Simulation summary

Ag2GeS3 (Cmc21) by r²SCANh → formation enthalpy -0.3 eV atom⁻¹; vs experimental value: formation enthalpy -0.342 eV/atom (298 K, EMF)
BaPtGe (No. 198) by r²SCAN → formation enthalpy -1.0 eV atom⁻¹
K5Hg2 (C2/c), no spin by PBE → formation enthalpy -0.2 eV atom⁻¹
Ca5Pd3Sb2 (R-3m) by PBEsol → formation enthalpy -0.7 eV atom⁻¹
Ta3Co2B4 (No. 12) by PBE → formation enthalpy -0.6 eV atom⁻¹
Y3CuGeSe7 (P63) by HSE06 → formation enthalpy -1.5 eV atom⁻¹
RbBiCd2Se4 (No. 164) by r²SCAN → formation enthalpy -0.8 eV atom⁻¹
PbSc2S4 (No. 62) by r²SCAN+rVV10 → formation enthalpy -1.8 eV atom⁻¹
La3Ce4Th4 (No. 139) by r²SCAN → formation enthalpy 0.0 eV atom⁻¹
Ba4CdS5 (No. 166) by r²SCAN+rVV10 → formation enthalpy -2.1 eV atom⁻¹
AgAlSnS4 (No. 74) by r²SCAN → formation enthalpy -0.7 eV atom⁻¹
K2NaGaH6 (Fm-3m) by r²SCAN → formation enthalpy -0.2 eV atom⁻¹